formula	case	method	remark	BE(Ru 3d5/2) relative to the Fermi edge with single-line experimental calibration [eV]	E<sub>B</sub>(Ru 3d5/2) − E<sub>B</sub>(substrate Ru 3d5/2) [eV]	initial-state contribution to the Ru 3d5/2 core-level shift relative to the substrate peak [eV]	Ru 3d5/2 final-state shift vs. the substrate line [eV]
pristine Ru(0001)	surface Ru atom (bonded to H and 9 Ru; level with the adsorbate-free surface's top heavy atom; one of 7 alike) beside the adsorbed product of the step SiH2* → SiH* + H* (earlier: SiH4 dissociates at its bond to H, then the fragment gives H to the face), coverage 0.99 per nm²	r2SCAN ΔSCF on r2SCAN+rVV10 geometries	its lab check passed, but had no case like this; one H had left the Si atom beforehand, which the equation doesn't show; the product may have lower forms	279.69	-0.30	-0.24	-0.06